Computed values

At the r2SCAN+rVV10 level, K2Ag4Te2Se (C2/m) shows a K$_0$ of 32 GPa. According to r2SCAN+U, orthorhombic Lu$_2$CuFeO$_5$ (Pmn2$_1$) has a K$_0$ of 149 GPa.